Simulation summary

CsK2TaTe4 in Pnma
functional: r2SCAN+rVV10
net magnetization: 0.0 μB per atom

Sr$_{3}$Ir$_{2}$O$_{8}$ in P$\bar{6}$2c, No. 190
functional: r2SCAN
largest site-resolved magnetic moment: 0.78 μ_B
μ_0M_s: 0.00 T
energy by which FM order is favored over the best competing order: -38 meV per magnetic atom

ScMnFeAl in F$\bar{4}$3m, No. 216
functional: r2SCAN
incompressibility: 99 GPa

AsP$_{7}$ in P1, No. 1
functional: HSE06
ΔE$_{f}$: 0.1 eV/atom

Ga2SnSe3 in R3m
functional: r2SCAN+rVV10 with independent particles and HSE06's gap
spread of the absorption onset energy E$_{onset}$ between polarisations: 1.12 eV
high-frequency dielectric constant ε$_{∞}$ in the independent-particle approximation: 7.66
maximum theoretical power conversion efficiency (PCE) of a solar absorber layer 500 nm thick: 19.0 %
α at λ = 589 nm: 1.32 per μm

Cu$_{12}$Al$_{17}$ in I$\bar{4}$3m, No. 217, wavelength: 1240, thickness: 10
functional: r2SCAN
colour coordinate b*: 0.0
chroma in the L*a*b* color space: 1
α$_{sol}$ (flat surface): 21 %
luminous transmittance in daylight (10 nm film): 13 %
width of the spectral range with hyperbolic behavior: 0.00 eV
difference in %R between polarizations (λ = 1240 nm): 0 points

beryllium telluride (BeTe) in P6$_{3}$mc, No. 186
functional: HSE06
calculated minimum vertical gap between the valence and conduction bands: 3.69 eV
experiment: BeTe (F-43m): smallest direct gap = 4.2 eV

tetragonal spinel zinc germanate
functional: r2SCAN
net magnetization: 0.0 μB per atom